Computed values

We ran PBEsol on off-center N on Pd's site in Pd2Al3 [P-3m1] (remark: not checked against measurements; a lower pair with a displaced host atom isn't counted) and found that its ΔE_f relative to the most stable N site (Pd-rich limit set by E_f = 0 for a native defect) is 0.34 eV. When a Sb atom (in C6H18SbSi2Zn; bonded to Zn and 2 Si) of the adsorbed product of the step O-ZnCl* + Sb(SiMe3)3 → O-Zn(Sb(SiMe3)2)* + SiMe3Cl (earlier: ZnCl2 binds at O-H and loses Cl as HCl) on α-cristobalite SiO2(101) surface with 4.9 single silanol groups per nm² (coverage 0.61 × 10¹⁴ cm⁻²) is calculated with r2SCAN+rVV10 (remark: the product may have lower forms), the antimony–zinc bond length is 2.50 Å, the antimony–silicon bond length is 2.59 Å and the height above the topmost non-hydrogen atom of the adsorbate-free surface is 2.6 Å. We ran DD-RSH-CAM on Au on Dy's site in cubic Dy2O3 (on the 24d site with 6 O neighbours at a mean 2.28 Å) (remark: spin-orbit coupling matters here, and is left out; less sure for a partly filled d or f shell; the host's gap may be too wide) and found that its ε(+/0) − E_v is 2.10 eV, its E_c − ε(+/0) is 4.63 eV, its ε(0/2−) − E_v is 3.66 eV, its E_c − ε(0/2−) is 3.06 eV, its ε(2−/4−) − E_v is 6.23 eV and its E_c − ε(2−/4−) is 0.49 eV. We ran transition-state theory on RPBE//r2SCAN+rVV10 on the etch step (*C)3CH + CF3(g) → (*C)3C• + CHF3(g) (CF3• taking H) on H-passivated diamond(111), one H on each top C atom (in-plane cell area of 0.88 nm²) (remark: r2SCAN+rVV10 missed its lab check on barriers; semilocal DFT tends to lower or remove radicals' barriers) and found that its log10 of the reaction rate per free site in s⁻¹ from the gas phase at 1 Torr and 25 °C is -3.2, its log10 of the reaction rate per free site in s⁻¹ from the gas phase at 1 Torr and 250 °C is -0.9 and its log10 of the reaction rate per free site in s⁻¹ from the gas phase at 1 Torr and 600 °C is 0.7.